Simulation summary

Formula & Symmetry & System & Theory & Remark & Result & expt. \\
\hline
Rh$_8$Sn & I4/mmm, #139 & (001) face, 7.7 Å slab & r²SCAN & - & D(E) averaged from about 0.2 eV below to about 0.2 eV above E$_F$ 1.669 states/eV per atom & - \\
MnNi3Zn2 & P-3m1 & (10-10) surface, 3.5 Å film & r²SCAN & doubtful: the result may have an error that comes from the set-up or the analysis & maximum spin magnetic moment on a single atom 4.059 μ_B & - \\
Pd2NiSn4 & R-3m & Sb substituting for Sn (7-fold site), 1 in 16 & PET-OMAD-S (machine-learned potential) & - & substitution energy E$_{sub}$ 0.2 eV & - \\
WTiSi$_2$C$_4$ & P3m1, #156 & tin substituting for silicon (Sn$_\text{Si}$) (site 2 of 2), doped with 5.56% tin & r²SCAN & - & unit cell dimension a 3.171 Å; lattice parameter c 10.84 Å; mean dopant–neighbour distance over the 4 closest atoms 2.142 Å; relative change in volume per atom 1.086 % & - \\
UGa$_3$ & Pm$\bar{3}$m, #221 & neutral interstitial boron (B$_\text{i}$), 32-atom simulation cell, U-rich chemical potentials & LDA & - & ΔE$_f$ 1.2 eV & - \\
MgZn$_5$S$_3$Te$_3$ & P3m1, #156 & neutral zinc monovacancy (V$_\text{Zn}$) (site 1 of 5), calculated in a cell of 36 atoms & r²SCAN+D3(BJ)-ATM & doubtful & cell spin magnetic moment 0.325 μ_B; maximum spin magnetic moment on a single atom 0.056 μ_B & - \\
Al$_2$B$_3$As$_3$Sb$_2$ & Imm2, #44 & - & r²SCAN & - & cell volume per atom 19 Å³/atom & - \\
Ti3IrCo2 & P-3m1 & (10-10) surface, 11.0 Å film & PBEsol & - & average distance from each atom to its closest neighbor 2.448 Å; distance between the top and bottom atomic planes of the slab 9.663 Å; smallest interatomic separation 2.274 Å & - \\
Hf$_2$ZrSn$_2$Se$_{10}$ & P$\bar{3}$m1, #164 & neutral selenium on the tin site (Se$_\text{Sn}$), calculated in a cell of 45 atoms & rVV10 & - & calculated largest eigenvalue gap in the neighborhood of the Fermi level 0.403 eV; calculated highest occupied to lowest unoccupied eigenvalue gap 0.403 eV & - \\
SrLaCuSe$_3$ & P2$_1$/m, #11 & (010) face, 6.2 Å slab & HSE06 & - & calculated band gap 2.0 eV & - \\
Mg$_{14}$Ge$_5$O$_{24}$ & Pbam, #55 & neutral magnesium monovacancy (V$_\text{Mg}$) (site 6 of 6), calculated in a cell of 86 atoms & r²SCAN+rVV10 & - & cell spin magnetic moment 2 μ_B; maximum spin magnetic moment on a single atom 0.568 μ_B & - \\
ZnAlPS & R3m, #160 & - & HSE06 & - & calculated largest eigenvalue gap in the neighborhood of the Fermi level 3.022 eV; calculated highest occupied to lowest unoccupied eigenvalue gap 3.022 eV & - \\
SnS & P4/nmm, #129 & (001) face, 17.2 Å slab & HISS+SOC & - & E$_{vac}$ − E$_{VBM}$ 4.7 eV & SnS (Pnma): ionisation energy 4.71 eV (single crystal, 300 K, XPS) \\
MoAlCu$_4$ & C2, #5 & - & r²SCAN & - & D(E) averaged from about 0.4 eV below to about 0.4 eV above E$_F$ 0.569 states/eV per atom; DOS spin polarization near E$_F$ -9.36 %; maximum spin magnetic moment on a single atom 0.634 μ_B & - \\
Mg$_3$Sn$_5$O$_8$ & Cmm2, #35 & - & LDA & doubtful: it includes the strain energy of another functional's geometry & E$_{form}$ -1.9 eV/atom & - \\
UPt & R$\bar{3}$m, #166 & (11$\bar{2}$0) face, 5.7 Å slab & LDA & - & WF 3.9 eV & - \\
stannite Cu$_2$ZnSnSe$_4$ & - & iridium substituting for copper (Ir$_\text{Cu}$), 1 of 8 replaced & PET-OMat-S (machine-learned potential) & - & substitution energy E$_{sub}$ 2.1 eV & - \\
Ti$_5$RhSb$_2$ & I4/mcm, #140 & (101) face, 11.5 Å slab & PBEsol & - & calculated band gap 0.0 eV & - \\
Pb$_5$SSe$_3$Te & I4mm, #107 & - & HSE06 & - & cell volume per atom 30 Å³/atom & - \\
Hf$_4$NiAl & P4/mcc, #124 & (101) face, 8.1 Å slab & HSE06 & doubtful: it includes the strain energy of another functional's geometry & surface energy σ 1.9 J/m² & - \\
Mo$_2$CoNi & I4/mmm, #139 & neutral molybdenum monovacancy (V$_\text{Mo}$), pure-element reservoirs, 32-atom supercell & r²SCAN & - & ΔE$_f$ 2.5 eV & - \\
SnGe$_4$Se$_4$Te & Cm, #8 & neutral native tellurium interstitial (Te$_\text{i}$), pure-element reservoirs, 30-atom supercell & mBEEF & doubtful: it includes the strain energy of another functional's geometry & ΔE$_f$ 2.4 eV & - \\
Sc$_2$S$_3$ & Fddd, #70 & cobalt substituting for scandium (Co$_\text{Sc}$) (site 2 of 2), 1 of 16 replaced & r²SCAN & - & substitution energy E$_{sub}$ 6.0 eV & - \\
Ba3CrN3 & P63/m & (0001) surface, 13.5 Å film & WC & - & D(E) averaged from about 0.2 eV below to about 0.2 eV above E$_F$ 0.225 states/eV per atom & - \\